Computed values

Compound	Symmetry	System	Functional	Remark	Result
(001) tetragonal Co8In surface	I4/mmm, no. 139	slab thickness = 3.6 Å	DFT (PBEsol)	-	total magnetic moment per atom 1.54 Bohr magnetons per atom
orthorhombic Co5Cr	Amm2, no. 38	-	MEAM (force field)	-	atomic volume 11.1 Å³/atom
orthorhombic Ge8S5SeSn2Te4	Amm2, no. 38	-	DFT (r2SCAN)	-	ρ_calc 5.257 g/cm3; average nearest-neighbor distance 2.605 Å; a 5.771 Å; cell parameter along the b axis 5.771 Å; lattice parameter c 29.74 Å; average nearest-neighbor distance for selenium atoms 2.590 Å
cubic AtBaNaO6Sr	F-43m, no. 216	-	hybrid DFT (HSE06)	-	isotropic shear modulus μ (Hill approximation) 34.18 GPa; Young's modulus E in the Hill approximation 89.91 GPa; Voigt-Reuss-Hill Poisson ratio ν_VRH 0.315; vL (polycrystal) 4.517 km/s; polycrystalline shear wave velocity 2.347 km/s; Debye temperature from elastic constants 318.3 K
trigonal Al2AsIn2P3	P3m1, no. 156	neutral In monovacancy (VIn) (site 2 of 2), relative to the pure elements, supercell of 32 atoms	DFT (LDA)	doubtful: it includes the strain energy of another functional's geometry	defect formation energy 4.11 eV
Ag2GaAlO4	I-4	neutral H interstitial, 32-atom cell	DFT (r2SCAN)	-	computed widest DOS gap near the Fermi level EF 0.721 eV; computed occupied-unoccupied gap 0.000 eV
triclinic As2PtSi3	P1, no. 1	Pd substitutional on Pt (PdPt) (site 2 of 2), 1 out of 6	evGW@r2SCAN	-	computed widest DOS gap near the Fermi level EF 0.855 eV; computed occupied-unoccupied gap 0.855 eV
AlB2-type tantalum diboride	-	Se substitutional on B (SeB), 1 out of 16	hybrid DFT (HSE06)	-	ΔE_sub 8.32 eV
(001) orthorhombic RuTa11 surface	Immm, no. 71	slab thickness = 13.7 Å	DFT (PBEsol)	-	workfunction 4.83 eV
monoclinic AsGa3PSb	Pm, no. 6	Cd substitutional on Ga (CdGa) (site 6 of 6), 1 out of 12	MS2	doubtful: it includes the strain energy of another functional's geometry	ΔE_sub 0.98 eV
(100) orthorhombic AsOY surface	Imm2, no. 44	slab thickness = 3.9 Å	DFT (LDA)	-	IP 4.30 eV
rhombohedral BaBi2O4	R-3m, no. 166	-	SevenNet-0+D3(BJ) (machine-learned potential)	without LO-TO splitting	top zone-centre optical mode 657 cm⁻¹